DFT results

Compound & Space group & Method & Remark & Formation energy [eV/atom] & experiment \\
\hline
ordered InTe$_{0.25}$S$_{0.75}$ & Pm & DFT-PBEsol & - & -0.4 & - \\
HfTiCr$_6$C$_4$N$_4$ & P$\bar{1}$ & mBEEF & doubtful: it includes the strain energy of another functional's geometry & -0.2 & - \\
Te$_2$O$_3$Cl$_2$ & P$\bar{1}$ & rev-vdW-DF2 & - & -1.0 & - \\
In$_4$TeSe$_2$S & P2/m & PET-MAD-S 1.6+D3(BJ) (machine-learned potential) & - & -0.6 & - \\
Zn$_2$Sn$_2$BiAsSb$_2$ & P1 & optB86b-vdW & doubtful: it includes the strain energy of another functional's geometry & 0.0 & - \\
Au2CuSn3 & P6322 & vdW-DF3-opt2 & doubtful: it includes the strain energy of another functional's geometry & -0.1 & - \\
K$_2$S$_2$O$_5$ & P2$_1$/m & DFT-PBEsol & - & -1.7 & formation enthalpy -362.6 kcal/mol (298 K) \\
NbW$_3$ & Fm$\bar{3}$m & DFT-HSE06 & doubtful: it includes the strain energy of another functional's geometry & -0.1 & - \\